Calculated properties

TiPtGe (titanium platinum germanide) in No. 216, in the unit cell of HfPtGe by DFT (PBE) → calculated E_gap 0.78 eV
Ge3Si7 in No. 119 by DFT (PBEsol) → calculated E_gap 0.30 eV; vs experiment: Si0.70Ge0.30 (alloy, amorphous): optical gap = 1.5 eV (film, hydrogenated amorphous alloy)
InGaNAs in No. 6 by PET-OMat-S (machine-learned potential) → cell volume per atom 19.5 Å³/atom
CdZn3S4 (cadmium zinc sulfide) in No. 156, (10-10) biaxial strain, ε = +0.75% by DFT (PBE) (remark: without LO-TO splitting) → maximum zone-center phonon frequency (no LO-TO splitting) 321 cm⁻¹
BaSr2Nb3O9 (barium strontium niobium oxide) in No. 123 by DFT (PBEsol) → cell volume per atom 13.2 Å³/atom
FeCo5Pd2 in P3m1 by DFT (PBEsol) (remark: doubtful: it includes the strain energy of another functional's geometry) → E_f 0.09 eV per atom
InGaAlN3 (indium gallium aluminum nitride) in No. 156, (11-20) biaxial strain, ε = +0.75% by DFT (PBE) → a 3.091 Å, lattice parameter c 7.665 Å, ρ 6.678 g/cm³, mean distance to the closest neighbouring atom 2.146 Å, shortest In–neighbor distance in the first coordination shell 2.303 Å, d_max from In to its first coordination shell 2.314 Å
In4GaAs5 (indium gallium arsenide) in No. 44, +1.5% shear, axes [010] and [100] by r2SCAN meta-GGA → mean distance to the closest neighbouring atom 2.570 Å, shortest Ga–neighbor distance in the first coordination shell 2.463 Å, d_max from Ga to its first coordination shell 2.521 Å
PtPdNi2Si4 (platinum palladium nickel silicide) in No. 6, (001) biaxial strain, ε = +1.2% by r2SCAN meta-GGA → cell volume per atom 13.6 Å³/atom
half-Heusler titanium nickel tin, (001) biaxial strain, ε = +2.25% by SevenNet-0+D3(BJ) (machine-learned potential) → strain energy per atom 9.685 meV atom⁻¹, average in-plane stress (tensile positive) 4.115 GPa
Zn2PCl in P3m1 by PBE+D3(BJ) → cell volume per atom 22.1 Å³/atom
TaNbS8 in P422 by MACE-MPA-0 (machine-learned potential) → wavenumber of the lowest-lying optical phonon at the Brillouin zone centre (negative if imaginary) 104.3 cm⁻¹
TaCrN2 (tantalum chromium nitride) in No. 156 by PET-OMat-S (machine-learned potential) (remark: without LO-TO splitting) → maximum zone-center phonon frequency (no LO-TO splitting) 570 cm⁻¹
PbBr2 (lead bromide), 2D form by DFT (PBE) → average in-plane Young's modulus of the sheet 14.33 N/m
InGaS2 (indium gallium sulfide) in No. 160, biaxially strained by +2% in the (0001) plane, cell otherwise fixed by HSE06@PBE → calculated lowest direct band-gap energy E_dir 1.246 eV
LiCdPO4 in No. 62, uniaxial strain ε = -1.5% along [100] by DFT (PBEsol) (remark: doubtful) → directional harmonic mean hole mass ⟨1/m_h*⟩⁻¹ 2.401 m_e
Ga3AlAs4 in Pc by DFT (PBEsol) → ρ 4.833 g/cm³, mean distance to the closest neighbouring atom 2.461 Å, a 6.962 Å, b-axis length 8.053 Å, lattice parameter c 6.963 Å, β (conventional cell) 109.4 deg
Hf2Zr2C3N in No. 166 by DFT (PBE) → near-Fermi-level density of states (DOS, window half-width ≈ 0.2 eV) 0.145 states/eV per atom
PbZnSSe in No. 156 by DFT-LDA → cell volume per atom 23.0 Å³/atom
ZrNbN2 (zirconium niobium nitride) in No. 156, +2.25% shear, axes [1-100] and [0001] by DFT (PBE) → total density of states (TDOS) at E_F 0.806 states/eV per atom, mean magnitude of the group velocity on the Fermi surface 2.692 10⁵ m/s, shear stress τ 0.914 GPa
SnS2 in Fd-3m by PBE+D3(BJ) → cell volume per atom 23.1 Å³/atom
GaN (gallium nitride), uniaxial strain ε = +2.4% along [1-100] by DFT (PBE) → wavenumber of the lowest-lying optical phonon at the Brillouin zone centre (negative if imaginary) 132.7 cm⁻¹
HfSnO4 (hafnium tin oxide) in No. 18 by DFT (PBE) → average electron effective mass 0.38 m_e
KBe2BO3F2 in No. 155 by PBE+D3(BJ) → directional harmonic mean hole mass ⟨1/m_h*⟩⁻¹ 2.687 m_e